{"formula": "AgTlSe2", "sg": "R-3m", "case": "+2.4% biaxial strain in the (11-20) plane", "xc": "PET-MAD-S 1.6 (machine-learned potential)", "softest optical mode frequency at q = 0 (negative if unstable) [1/cm]": 31.92}
{"formula": "PbSnSe2", "sg": "P4/mmm", "case": "+0.8% biaxial strain in the (001) plane", "xc": "DFT (r2SCAN)", "softest optical mode frequency at q = 0 (negative if unstable) [1/cm]": -74.87}